Simulation summary

Q: What does HSE06 on r2SCAN+rVV10 geometries give for a free-standing (-101) film of 8 cation layers cut from monoclinic (P21/c) ZrO2 (with 3 × (O replaced by NH) on each face per 35 Å² cell) (remark: not checked against measurements; sensitive to the arrangement of H; the k-mesh can miss a band edge)?
A: The ionisation energy I (mean of top and bottom faces) is 5.38 eV, the average electron affinity (EA) of the top and bottom surfaces is 0.78 eV and the computed band-gap energy (counting any surface states) is 4.61 eV.

Task: estimate the r2SCAN+rVV10 result for a free-standing (111) film of 5 cation layers cut from non-polar orthorhombic (Pbcn) HfO2 (indexed on a 4.9 × 5.7 × 5.2 Å cell, in-plane lattice relaxed, with areas as cut, bare) (remark: not checked against measurements; the film left that phase as it relaxed, and what it became depends on the search; the k-mesh can miss a band edge).
Answer: ionisation energy I (mean of top and bottom faces) 7.25 eV, average electron affinity (EA) of the top and bottom surfaces 2.66 eV and computed band-gap energy (counting any surface states) 4.58 eV

Task: estimate the r2SCAN+rVV10 result for a free-standing Hf0.5Zr0.5O2 slab (parent phase: monoclinic P21/c, orientation: (100), cation layers: 6) (Hf and Zr in alternate planes, with 1 HCl taken up on each face per 27 Å² cell) (remark: not checked against measurements; sensitive to the arrangement of H; the k-mesh can miss a band edge).
Answer: E_vac − E_VBM at the surface with the higher E_vac 8.28 eV, IP (surface with the lower vacuum level) 8.24 eV, electron affinity of the surface with the higher vacuum level 4.36 eV, χ (surface with lower E_vac) 4.32 eV and computed band-gap energy (counting any surface states) 3.92 eV